Crystal & Space group & Method & Result & lab value \\
\hline
HfO$_2$ & Pa$\bar{3}$ & r2SCAN meta-GGA & D$_{calc}$ 10.18 g/cc; formation energy ΔE$_{cp}$ relative to the most competing phases 151 meV per atom; cohesive energy E$_c$ 7.67 eV/atom & HfO2 (monoclinic, P21/c): cohesive energy 7.81 eV per atom (atomization enthalpy at 298 K, thermochemical cycle); HfO2 (tetragonal, P42/nmc): density 10 g/cm³ \\
V$_4$PtGa$_3$ & P$\bar{4}$m2 & r2SCAN meta-GGA & D$_{calc}$ 8.85 g/cc; formation energy ΔE$_{cp}$ relative to the most competing phases 60 meV per atom; cohesive energy E$_c$ 4.50 eV/atom; N(E$_F$) 0.62 per eV per atom & - \\